## atomic O adsorbed on Ru(0001) precovered with 1.9 chd per nm², 1.59 nm² cell, chd: 1,3-cyclohexadiene
rev-vdW-DF2 results
net atoms-in-molecules (AIM) charge of the adsorbate: -0.89 e
ΔWF on adsorption: 0.14 eV
highest-frequency harmonic mode of the adsorbate: 459 1/cm